alpha-GaN, V_Ga–V_N pair, charge +2, spin 1, about Cs symmetry, nucleus: Ga with 4 N at 1.92 to 1.95 Å, 1.92 Å from the atom with the most spin, mean of 2 alike
functional: hybrid DFT (HSE06)
quadrupole coupling eQVzz/h of ⁶⁹Ga: -11.0 MHz
field-gradient asymmetry η: 0.24
net spin on the atom (in its Voronoi cell): -0.005 electrons
net s spin on the atom (in its PAW sphere): -0.006 electrons
net p spin on the atom (in its PAW sphere): -0.010 electrons
net d spin on the atom (in its PAW sphere): 0.009 electrons

monoclinic Ga2O3, O_i center, charge +1, spin 1/2, about C1 symmetry, nucleus: Ga with 4 O at 1.83 to 1.88 Å, 2.84 Å from the atom with the most spin
functional: PBEsol on HSE06 geometries
quadrupole coupling eQVzz/h of ⁶⁹Ga: 18.9 MHz
net spin on the atom (in its Voronoi cell): -0.001 electrons